First-principles data

Y2Se3 (C2/m) by DFT-LDA -> bulk modulus K 48 GPa